Calculated properties

rev-vdW-DF2 gives the reaction Ru(dmbd)(CO)3* + O* → Ru(CO)3* + CH3C(CH2)C(CH2)(CH3)O* on Ru(0001) precovered with 5.0 O per nm² (1.59 nm² cell, dmbd: 2,3-dimethylbutadiene) (remark: this method missed its lab check on clean surfaces' barriers; only an estimate, as no saddle converged; the clean surface's cell may differ in width; the clean surface's value is doubtful) an energy of the transition state less that on the clean surface, both relative to the gas of 2.52 eV.